First-principles data

[mTASK] ScN [P4_2/mnm]: m_e* = 0.58 m₀
[LDA] WN [P6_3/mmc]: DOS within ~0.2 eV of E_F = 0.515 states/eV per atom